monoclinic Zr₂V₂Se₇Te in Pm
functional: r²SCAN+D3(BJ)
cell volume per atom: 23.5 Å³/atom

8H-zinc monosulfide in P6₃mc, biaxial ε∥ = -1.2%, (112̄0) plane
functional: DFT-PBEsol
hole effective mass (harmonic mean over directions): 0.396 mₑ
energy relative to the unstrained structure: 2.584 meV atom⁻¹
average in-plane stress (tensile positive): -1.623 GPa
expt.: unstrained ZnS (phase not stated): hole mass = 0.59 m_e

orthorhombic CuPd₅ in Cmmm, biaxial ε∥ = -0.75%, (001) plane
functional: PET-OMAD-S (machine-learned potential)
energy relative to the unstrained structure: 0.609 meV atom⁻¹
average in-plane stress (tensile positive): -0.939 GPa

Ta5VRhNi in P1, P1 order with 50% unlike pairs
functional: DFT-PBEsol
cell volume per atom: 15.8 Å³/atom

hexagonal rhenium ditelluride in P6₃/mmc
functional: r²SCAN+rVV10
near-Fermi-level density of states (DOS, window half-width ≈ 0.2 eV): 0.703 states/eV per atom

Pd6Cu2B in Fm-3m, on the lattice of Pd6Ag2B
functional: MACE-MPA-0 (machine-learned potential)
K0: 96 GPa

NbPtIn in P-62m
functional: DFT (LDA)
remark: doubtful: it includes the strain energy of another functional's geometry
formation energy from the elements: -0.31 eV/atom

cubic Al₂Ru in Fm3̄m
functional: PBEsol+DMFT
long-time d-shell moment in the paramagnet (maximum over sites): 0.080 μB
max. instantaneous d moment: 1.341 μB
QP mass enhancement: 1.086